First-principles data

With r2SCAN meta-GGA, we obtain for TiV2Ir in F-43m a states at the Fermi level of 0.55 per eV per atom. Calculations on hexagonal La$_{3}$RuAl$_{3}$Si$_{2}$ in P-62m with r2SCAN meta-GGA yield a states at the Fermi level of 0.50 per eV per atom. With r2SCAN meta-GGA, we obtain for tetragonal Ba$_{2}$Au$_{4}$Ga$_{3}$Bi in P-4m2 a states at the Fermi level of 0.52 per eV per atom. With r2SCAN meta-GGA, we obtain for Sr2Au17 in R-3m a states at the Fermi level of 0.21 per eV per atom. Calculations on CaCoSi2 in Cmcm with r2SCAN meta-GGA yield a states at the Fermi level of 0.35 per eV per atom. With r2SCAN meta-GGA, we obtain for hexagonal Zr$_{4}$AuC$_{3}$ in P6$_{3}$/mmc a states at the Fermi level of 0.42 per eV per atom. With r2SCAN meta-GGA, we obtain for Zr2O in P-31m a states at the Fermi level of 0.33 per eV per atom. Calculations on tetragonal SrRh$_{4}$In$_{2}$Ge$_{4}$ in I-42m with r2SCAN meta-GGA yield a states at the Fermi level of 0.17 per eV per atom. Calculations on orthorhombic Nd$_{3}$Cu$_{4}$Sn$_{4}$ in Immm with r2SCAN meta-GGA yield a states at the Fermi level of 0.21 per eV per atom. With r2SCAN meta-GGA, we obtain for NiAuSe4 in P2/m a states at the Fermi level of 0.23 per eV per atom. With r2SCAN+rVV10, we obtain for 4Hb-TaS$_{2}$ in P6$_{3}$/mmc a states at the Fermi level of 0.41 per eV per atom. With r2SCAN+rVV10, we obtain for monoclinic La$_{3}$PdN in P2/m a states at the Fermi level of 0.51 per eV per atom. With r2SCAN+rVV10, we obtain for rhombohedral PaHCl in R-3m a states at the Fermi level of 0.63 per eV per atom. With r2SCAN meta-GGA, we obtain for orthorhombic Zr$_{2}$TiRh$_{5}$ in Pbam a states at the Fermi level of 0.45 per eV per atom. Calculations on Y7Zn in P4/mmm with r2SCAN meta-GGA yield a states at the Fermi level of 0.94 per eV per atom. With r2SCAN meta-GGA, we obtain for monoclinic FePd$_{3}$Pt$_{2}$ in P2$_{1}$/m a states at the Fermi level of 0.78 per eV per atom. Calculations on hexagonal Sc$_{5}$Rh$_{3}$ in P6$_{3}$/mcm with r2SCAN meta-GGA yield a states at the Fermi level of 0.95 per eV per atom. With r2SCAN meta-GGA, we obtain for monoclinic MgPd$_{4}$Ga$_{2}$ in Cc a states at the Fermi level of 0.29 per eV per atom. With r2SCAN meta-GGA, we obtain for rhombohedral La$_{2}$ZrNi$_{9}$ in R-3m a states at the Fermi level of 0.75 per eV per atom. With r2SCAN meta-GGA, we obtain for orthorhombic YRhPdAu in Pmmm a states at the Fermi level of 0.52 per eV per atom. With r2SCAN meta-GGA, we obtain for orthorhombic YScPdCu in Amm2 a states at the Fermi level of 0.62 per eV per atom. With r2SCAN meta-GGA, we obtain for tetragonal Nb$_{6}$FeCu in I4/mmm a states at the Fermi level of 0.96 per eV per atom. Calculations on CaLaNi2P2 in P-3m1 with r2SCAN meta-GGA yield a states at the Fermi level of 0.33 per eV per atom. With r2SCAN meta-GGA, we obtain for rhombohedral NiCu$_{2}$P in R3m a states at the Fermi level of 0.42 per eV per atom. With r2SCAN meta-GGA, we obtain for orthorhombic Pt$_{6}$Cu$_{5}$Sn in Immm a states at the Fermi level of 0.40 per eV per atom. Calculations on monoclinic Sc$_{8}$Ni$_{2}$Ir in C2/m with r2SCAN meta-GGA yield a states at the Fermi level of 0.77 per eV per atom. With r2SCAN meta-GGA, we obtain for orthorhombic Ca$_{4}$Al$_{3}$Sn in Pmm2 a states at the Fermi level of 0.52 per eV per atom. Calculations on tetragonal Sr$_{2}$Ir$_{4}$GeAs$_{3}$ in P-4m2 with r2SCAN meta-GGA yield a states at the Fermi level of 0.32 per eV per atom. With r2SCAN meta-GGA, we obtain for cubic IrPdZnIn in F-43m a states at the Fermi level of 0.42 per eV per atom. With r2SCAN meta-GGA, we obtain for Lu5Co4Ge10 in P4/mbm a states at the Fermi level of 0.43 per eV per atom. With r2SCAN meta-GGA, we obtain for Ba7Rh2Ag2 in P-1 a states at the Fermi level of 0.55 per eV per atom. With r2SCAN meta-GGA, we obtain for W2MoMn3B4 in Amm2 a states at the Fermi level of 0.30 per eV per atom.